DFT results

gaseous Ni(CH3)Cl by ωB97M-V//ωB97X-D3(BJ) => multiplicity of the electronic ground state 3